Computed values

When Rh in No. 225 (pulled along [100] under a steady isostatic pressure of 4 GPa, otherwise free to deform, stress and strain zeroed after pressurization) is calculated with DFT-r2SCAN (remark: run without spin, though a magnetic state lies lower at the highest stress; past the first instability in r2SCAN), the minimum Rh–Rh distance at maximum stress among atoms that are neighbors in the unstrained crystal is 2.5 Å and the largest separation of initially neighboring rhodium atoms at the highest stress reached is 3.07 Å.